Calculated properties

monoclinic Ga6Se5S (space group Cm), 2D sheet, 2L; r²SCAN+D3(BJ); mean NN distance: 2.418 Å; separation of the outermost nuclei along the surface normal: 12.79 Å; mean interlayer distance: 7.992 Å
tetragonal RhAg8 (space group I4/mmm); vdW-DF-C09; calculated energy gap: 0.00 eV
monoclinic WMoS3Se (space group C2/m), 2D sheet, 3L; r²SCAN+rVV10; electron effective mass m*: 0.49 m₀
monoclinic TaW3Mo2N6 (space group Cm), neutral molybdenum monovacancy (site 1 of 2), supercell of 36 atoms; r²SCAN+SOC; N(E) within ~0.4 eV of EF: 0.369 states/eV per atom
tetragonal FeCoPd2 (space group I4/mmm), (100) surface plane, 3.7 Å thick film; HSE06; calculated energy gap: 0.00 eV
Ge2Si5C5 (space group P3m1), Sn substituting for Si (site 3 of 5), 1 in 20; PBEsol; substitution energy E_sub: 0.44 eV
triclinic MnCr2Se4 (space group P-1), neutral interstitial hydrogen atom, supercell of 28 atoms; PBEsol; largest host-atom relaxation distance: 0.187 Å
Ge5Si (space group R32), C substituting for Si, 1 in 8; HSE06 (remark: doubtful: it includes the strain energy of another functional's geometry); substitution energy E_sub: 2.14 eV
tetragonal Rb2HgO2 (space group I4/mmm), (110) surface plane, 5.8 Å thick film; r²SCAN+D4; calculated energy gap: 2.60 eV
cubic SrCu7O12 (space group Im-3), substitutional zinc impurity at the copper site (4-fold site), 1 out of 14; PBEsol+DMFT; largest long-lived d-shell local moment in the paramagnetic state: 0.115 μB; maximum short-time (τ = 0) d-shell moment: 0.964 μB
Sr2IrAuIn4 (space group Amm2); r2SCAN; volume per atom: 25.0 Å³/atom
tetragonal BaLaAl2O6 (space group P4/mmm); TM; N(E) within ~0.4 eV of EF: 0.627 states/eV per atom
tetragonal LaSc3Zn4 (space group P4/mmm); r²SCAN+SOC; N(E) within ~0.4 eV of EF: 0.833 states/eV per atom
cubic RhNiZn2 (space group Fm-3m), (110) surface plane, 8.2 Å thick film; vdW-DF3-opt2; E_vac − EF: 4.94 eV
rhombohedral KAgF6 (space group R-3m); GW (G0W0@r²SCAN); calculated Eg^dir: 5.350 eV
rhombohedral ZrTi4N2 (space group R-3m), neutral zirconium monovacancy, 28-atom supercell, elemental reference states; HSE06 (remark: doubtful: it includes the strain energy of another functional's geometry); E_form: 1.07 eV
monoclinic Ni2Zr2Ge3 (space group P2_1/m), substitutional gold impurity at the nickel site, 1 out of 8; HSE06; substitution energy E_sub: 1.21 eV
monoclinic Ti10VSb5 (space group C2), neutral vanadium antisite on the antimony site (next to 10 Ti), 32-atom supercell, elemental reference states; LDA (remark: doubtful: it includes the strain energy of another functional's geometry); E_form: 2.54 eV
trigonal Ga5AlN3As3 (space group P31m), (10-10) surface plane, 5.3 Å thick film; HSE06; valence band maximum below the vacuum level: 5.49 eV
In3AlGa2Sb6 (space group P31m); r2SCAN; heat of formation: -0.21 eV/atom
tetragonal CuAsO4 (space group I-4), substitutional silver impurity at the copper site, 1 out of 4; r2SCAN; substitution energy E_sub: 1.23 eV
ZrSe3 (space group P21/m), Cu substituting for Zr, 1 in 8; HSE06 (remark: doubtful: it includes the strain energy of another functional's geometry); substitution energy E_sub: 6.34 eV
thortveitite (Sc2Si2O7) (space group C2/m), Pd substituting for Sc, 10% Pd; r2SCAN; total spin magnetic moment of the cell: 1 μB; largest single-site spin moment (m_max): 0.646 μB
hexagonal Mg3In (space group P6_3/mmc), substitutional lead impurity at the indium site, 1 out of 12; MACE-MPA-0 (machine-learned potential); substitution energy E_sub: 0.13 eV
tetragonal Fe3Pt (space group I4/mmm), (100) surface plane, 5.5 Å thick film; MEAM (force field); surface energy: 2.70 J m-2
orthorhombic TbSeO3Cl (space group Pnma); PBEsol; largest single-site spin moment (m_max): 5.804 μB
orthorhombic TiCoGeSi (space group Pmn2_1), (100) surface plane, 5.7 Å thick film; SevenNet-0 (machine-learned potential); surface energy: 1.15 J m-2
tetragonal YLu2AlN (space group P4/mmm); MGGAC; N(E) within ~0.4 eV of EF: 0.384 states/eV per atom
CaLa2Ag3Au3 (space group P-62m); PBEsol; volume per atom: 23.1 Å³/atom
Ti3RuCoCu (space group P4mm); LDA; N(E) within ~0.4 eV of EF: 0.925 states/eV per atom
triclinic Ta3Ti2VC6 (space group P-1), neutral interstitial hydrogen atom, 24-atom supercell, elemental reference states; HSE06 (remark: doubtful: it includes the strain energy of another functional's geometry); E_form: 1.23 eV
NiAgCu2 (space group R3m), (11-20) surface, 7.9 Å film; HISS; N(E) within ~0.2 eV of EF: 0.242 states/eV per atom; DOS spin polarization near EF: 2.08 %; largest single-site spin moment (m_max): 0.994 μB